r2SCAN run on a-InGaZnO₄ at a low density of 5.53 g/cm³, Zn atom (bonded to 4 O; 2.47 Å from the defect) at an O vacancy holding one H (charge -1; as H on metal; the missing O was bonded to 1 Ga and 2 Zn; nearest metals Zn at 1.8 Å, Zn at 2.5 Å, Ga at 2.7 Å, Zn at 3.4 Å and Ga at 3.8 Å) (remark: such values missed their lab check; a learned potential made the glass; metals trap two of the electrons, and in HSE06 such forms are almost never as stable as charge +1) finished: ⁶⁷Zn C_Q = -34.9 MHz, asymmetry parameter of the nuclear quadrupole interaction = 0.44